Formula  Space group  Method  Result
CdZnO2  I-42d  DFT (r2SCAN)  mean Bader charge (Cd) 1.20 e; mean Bader charge (Zn) 1.27 e; mean Bader charge (O) -1.24 e
CsAgMnBr4  P21/m, #11  r2SCAN+U+rVV10  largest spin moment within a sphere 4.38 μB
BaNi4Bi12  Im-3, #204  r2SCAN+rVV10  states at Fermi level with spin-orbit coupling 0.62 per eV per atom
Ba2RhIrN2  Pmmm, #47  DFT (r2SCAN)  elastic constant (C11) 333 GPa; elastic constant (C12) 40.8 GPa; elastic constant (C13) 50.7 GPa; elastic constant (C22) 258 GPa; elastic constant (C23) 52.5 GPa; elastic constant (C33) 132 GPa